Simulation summary

r²SCAN, against HSE06's band edges predicts that interstitial Mn in SiB3 [Imma] has a defect's donor level, below the conduction-band bottom of 0.32 eV and a defect's deepest level, from the nearer band edge of 1.05 eV.

r²SCAN+rVV10 predicts that AgIrTe4 [P2/m, No. 10] has a density of 8.47 g/cm³, an energy above competing phases of 29 meV/atom, a cohesive energy of 3.61 eV/atom and a states at Fermi level of 0.27 per eV per atom.